Calculated properties

rev-vdW-DF2//r2SCAN+rVV10 predicts that the reaction N-H* + Ru(tmm)(CO)3 → N-Ru(CO)3(tmm·H)* (Ru(tmm)(CO)3 = tricarbonyl(trimethylenemethane)ruthenium) at a full inhibitor layer of 1,2-ethanedithiol (bound by ethanedithiol + NH2* → C2H5S2* + NH3; 3.4 per nm²), less one molecule per cell, on amorphous Si3N4 with 4.3 NH2 and 4.3 NH per nm² (1.16 nm² cell) (remark: not checked against measurements; from a constrained structure, not a true saddle; its edge-sharing tetrahedra may be unusually reactive; one patch of a glass that a learned potential made; the reference layer relaxed to a lower form; the slab has a lower form; the true top may be higher) has an E_TS relative to the separated reactants of 0.72 eV and a shift of the transition-state energy by the inhibitor, inhibited less uninhibited surface, each at its best site of 0.33 eV.

ωB97M-V//r2SCAN+rVV10 predicts that the reaction [C4H12NSi]* + CoCp(CO)2 → [C4H12NSi]Co(C5H5)(CO)* + CO (CoCp(CO)2 = dicarbonyl(cyclopentadienyl)cobalt) at a full inhibitor layer of bis(dimethylamino)dimethylsilane (bound by SiMe2(NMe2)2 + H* → SiC4H12N* + C2H7N; 2.1 per nm²), less one molecule per cell, on amorphous SiO2 with 4.1 OH per nm² (1.45 nm² cell) (remark: not checked against measurements; its electronic state is in doubt; one patch of a glass that a learned potential made; the reference layer relaxed to a lower form; the slab has a lower form) has an E_TS relative to the separated reactants of 0.89 eV and a barrier height measured from the adsorbed state of 1.61 eV.

HSE06-D3(BJ)//r2SCAN+rVV10 gives the reaction [C6H5O3P]H* + MoCl5 → [C6H5O3P]MoCl4* + HCl at a full inhibitor layer of phenylphosphonic acid (bound by PhPO3H2 + OH* → PC6H6O3* + H2O; 3.6 per nm²), less one molecule per cell, on amorphous Al2O3 with 7.2×10¹⁴ OH/cm² (1.11 nm² cell) (remark: not checked against measurements; one patch of a glass that a learned potential made; the reference layer relaxed to a lower form; the slab has a lower form) a ΔE_rxn (separated reactants → separated products) of -0.33 eV.

optB88-vdW//r2SCAN+rVV10 predicts that the reaction Mo(cht)(CO)3 → C10H7MoO3* + H* (by C-H scission; Mo(cht)(CO)3 = tricarbonyl(cycloheptatriene)molybdenum) at a full inhibitor layer of butanal (bound by butanal → C4H7O* + ½ H2; 4.0 per nm²), less one molecule per cell, on clean W(110) surface (1.48 nm² cell) (remark: not checked against measurements; no path to this product was searched; the inhibitors move aside, over an unknown barrier) has a reaction energy from the separated reactants to the adsorbed products of -0.91 eV.

transition-state theory on HSE06-D3(BJ)//r2SCAN+rVV10 gives the reaction SiMe3(NHSiMe3) → SiMe3* + NHSiMe3* (with one of the surface's OH pulled off it and onto the Si, so that the unit has no bond to the surface; SiMe3(NHSiMe3) = hexamethyldisilazane) on amorphous HfO2 with 6.7×10¹⁴ OH/cm² (1.19 nm² cell, gas at 10 Pa) (remark: r2SCAN+rVV10 missed its lab check on sticking probabilities; one patch of a glass that a learned potential made; with estimated vibrations) a log10(k/s⁻¹) from the adsorbed state at 250 °C of -0.8.

transition-state theory on r2SCAN+rVV10 predicts that bis(ethylcyclopentadienyl)ruthenium adsorbed on a full inhibitor layer of 3-hexyne (bound by hexyne + H* → C6H11*; 3.1 per nm²) on TiN(111) with a full monolayer of O at the next-layer N lattice sites and 1/3 ML H bonded to O (1.62 nm² cell, gas at 10 Pa) (remark: not checked against measurements; with estimated vibrations) has a log₁₀ of the equilibrium fractional surface coverage of the undissociated molecule at 250 °C, reactions excluded of -9.0.

optB88-vdW//r2SCAN+rVV10 gives (cyclopentadienyl)tris(dimethylamido)hafnium adsorbed on a full inhibitor layer of benzenethiol (bound by PhSH → C6H5S* + ½ H2; 1.9 per nm²), less one molecule per cell, on bare Ru(0001) (1.57 nm² cell) (remark: not checked against measurements; the inhibitors move aside, over an unknown barrier) a molecular ΔE_ads (negative for binding) of -1.54 eV.

transition-state theory on r2SCAN+rVV10 predicts that MoCl5 adsorbed on a full inhibitor layer of aniline (bound by aniline → C6H6N* + ½ H2; 3.9 per nm²), less one molecule per cell, on bare Cu(100) (1.01 nm² cell, gas at 10 Pa) (remark: not checked against measurements; the inhibitors move aside, over an unknown barrier; with estimated vibrations) has a log₁₀ of the equilibrium fractional surface coverage of the undissociated molecule at 400 °C, reactions excluded of 0.0.

rev-vdW-DF2//r2SCAN+rVV10 predicts that WCl5 adsorbed on clean Mo(110) surface (1.12 nm² cell) (remark: this method missed its lab check on desorption) has a molecular ΔE_ads (negative for binding) of -5.65 eV.

optB88-vdW//r2SCAN+rVV10 predicts that the reaction MoO2Cl2 → MoO2Cl* + Cl* at a full inhibitor layer of bis(dimethylamino)dimethylsilane (bound by SiMe2(NMe2)2 → SiC4H12N* + C2H6N*; 1.3 per nm²) on bare C54 TiSi2(001) surface (1.57 nm² cell) (remark: not checked against measurements; the slab has a lower form) has a reaction energy from the separated reactants to the adsorbed products of -5.38 eV.

transition-state theory on rev-vdW-DF2//r2SCAN+rVV10 gives the reaction O-H* + Ru(EtCp)2 → O-Ru(EtCp)* + EtCpH (Ru(EtCp)2 = bis(ethylcyclopentadienyl)ruthenium) at a full inhibitor layer of aniline (bound by aniline + OH* → C6H6N* + H2O; 3.3 per nm²), less one molecule per cell, on hexagonal La2O3(0001) surface with a hydroxyl density of 10.0 OH/nm² (1.20 nm² cell, gas at 10 Pa) (remark: not checked against measurements; other bonds change too; the slab has a lower form; the surface has many forms, and lower ones may exist; with estimated vibrations) a log10 of the net rate per site in s⁻¹ at 150 °C, for this reaction in the absence of competing ones of -24.4, a log10 of the net rate per site in s⁻¹ at 250 °C, for this reaction in the absence of competing ones of -20.1 and a log10 of the net rate per site in s⁻¹ at 350 °C, for this reaction in the absence of competing ones of -17.1.

transition-state theory on rev-vdW-DF2//r2SCAN+rVV10 predicts that the reaction MoO2Cl2 → MoO2Cl* + Cl* at a full inhibitor layer of pyridine (bound by pyridine → C5H4N* + ½ H2; 4.2 per nm²), less one molecule per cell, on clean Pt(111) surface (1.67 nm² cell, gas at 10 Pa) (remark: not checked against measurements; with estimated vibrations) has an activation energy for reaction out of the adsorbed state from the Arrhenius equation at 400 °C of 0.10 eV, a log10(k/s⁻¹) from the adsorbed state at 400 °C of 12.4, a base-10 logarithm of the reverse rate coefficient in s⁻¹ at 400 °C of 11.9 and a log10 of the forward turnover frequency in s⁻¹ at 400 °C, neglecting the reverse reaction of 4.2.